With r2SCAN, we obtain for the (110) surface of Y5Te (P4/mmm) (10.7 Å film) a work function φ of 2.89 eV.
With HSE12s, we obtain for the (110) V2CoPd surface (P4/mmm, #123) (5.5 Å film) a work function φ of 4.27 eV.
Calculations on the (10-10) MnAl5 surface (P-62m, #189) (16.2 Å film) with r2SCAN yield a work function φ of 3.78 eV.
With BLYP, we obtain for the (001) surface of Mg2IrZn2 (C2/c) (6.6 Å film) a work function φ of 2.86 eV.
Calculations on the (001) HfCrAl4 surface (Pmma, #51) (6.6 Å film) with HSE12 yield a work function φ of 4.36 eV.
Calculations on the (11-20) Au2AgCuIn surface (R3m, #160) (5.9 Å film) with HSE06 yield a work function φ of 4.36 eV.
Calculations on a (110) thin film of FeCo5Al4 (about 8 Å thick, with Sn for the outermost Al) with vdW-DF2 yield a work function φ of 4.55 eV.
With HISS, we obtain for the (110) Hf4MnRh3 surface (P4/mmm, #123) (4.5 Å film) (remark: doubtful) a work function φ of 3.99 eV.
Calculations on the (110) surface of Ta5WC6 (C2/m) (8.9 Å film) with r2SCAN yield a work function φ of 3.83 eV.
Calculations on a (110) film of TiPd2Sn (about 9 Å thick, with Ni for the outermost Pd) with r2SCAN yield a work function φ of 4.38 eV.
Calculations on the (001) surface of CaNbO3 (Pnma) (10.9 Å film) with r2SCAN yield a work function φ of 2.80 eV.
Calculations on the (100) Ag2Te2Se surface (C2/m, #12) (10.4 Å film) with PBEsol yield a work function φ of 5.04 eV.